Calculated properties

hybrid DFT (HSE06) predicts that Zr4IrGa in I422, no. 97 has a computed energy band gap of 0.00 eV. DFT-LDA gives Cd3Zn3S2Te4 in Cm, no. 8 a computed energy band gap of 0.00 eV. hybrid DFT (HSE06) predicts that V4MoAl in P4/mmm, no. 123 has a computed energy band gap of 0.00 eV. DFT-LDA predicts that Cd2HgTe3 in Imm2 (remark: doubtful: the result may owe much to the strain of another method's geometry) has a computed energy band gap of 0.00 eV. HISS gives CuGaW2O6 in R3, no. 146 ((0001) in-plane biaxial strain of +1.6%) a computed energy band gap of 0.00 eV. DFT (r2SCAN) gives BaMg2As2 in C2/m, no. 12 a computed energy band gap of 1.43 eV. LDA (VWN) predicts that ZnAlBO4 in I-4, no. 82 ((001) in-plane biaxial strain of +1.6%) has a computed energy band gap of 3.89 eV. r²SCAN+rVV10 gives zirconium trisulfide in P21/m, no. 11 ((001) in-plane biaxial strain of -2.4%) a computed energy band gap of 1.06 eV. In the lab, unstrained ZrS3 (ZrSe3 type, P21/m) shows an optical gap of 2.2 eV (optical absorption). DFT (PBEsol) predicts that Rb2YScSe4 in P2/m, no. 10 has a computed energy band gap of 1.46 eV. DD-r²SCANH+SOC predicts that Hf2NbV5S12 in P1, no. 1 ((001)-plane biaxial strain: +3.6%, cell clamped out of plane) has a computed energy band gap of 1.16 eV. hybrid DFT (HSE06) gives InGaPSb in R3m (+1.2% uniaxial strain along [0001]) a computed energy band gap of 0.00 eV. hybrid DFT (HSE06) gives ScAgPdIn in F-43m, no. 216 a computed energy band gap of 0.00 eV.